Calculated properties

[r²SCAN+rVV10] Ba2AuP (Cmcm): modulus of elasticity in shear = 10 GPa, tensile modulus = 27 GPa
[DFT (r2SCAN)] As1 Bi4 O4 Te1 (Cmmm): modulus of elasticity in shear = 26 GPa, tensile modulus = 70 GPa
[DFT (r2SCAN)] Zn6Mn5Ge3N14 (P1): modulus of elasticity in shear = 70 GPa, tensile modulus = 185 GPa
[r²SCAN+U] langbeinite-type Rb2Ni2(SO4)3: modulus of elasticity in shear = 41 GPa, tensile modulus = 103 GPa
[DFT (r2SCAN)] Mg4 N1 Sc2 (P-3m1): modulus of elasticity in shear = 42 GPa, tensile modulus = 102 GPa
[DFT (r2SCAN)] half-Heusler HfCoBi: modulus of elasticity in shear = 73 GPa, tensile modulus = 186 GPa
[DFT (r2SCAN)] CoNi2Ga2Ge (Cmmm): modulus of elasticity in shear = 90 GPa, tensile modulus = 226 GPa
[DFT (r2SCAN)] Ni3 Pa2 Pr1 (Cmcm): modulus of elasticity in shear = 20 GPa, tensile modulus = 56 GPa
[r²SCAN+U] Pb4Fe2Cr3Sb3O16 (Cm): modulus of elasticity in shear = 22 GPa, tensile modulus = 58 GPa
[DFT (r2SCAN)] In2 O3 (Pbcn): modulus of elasticity in shear = 75 GPa, tensile modulus = 198 GPa [experiment: In2 O3 (phase not stated): Young's modulus = 160.03 GPa (film, 298 K, crystallised by plasma bombardment at -800 V bias, on glass, 30 nm indentation depth, nanoindentation)]
[r²SCAN+rVV10] Br2 Cl5 Cs1 (P-1): modulus of elasticity in shear = 4 GPa, tensile modulus = 12 GPa
[r²SCAN+rVV10] Ag1 Cl2 Li1 (Fd-3m): modulus of elasticity in shear = 14 GPa, tensile modulus = 37 GPa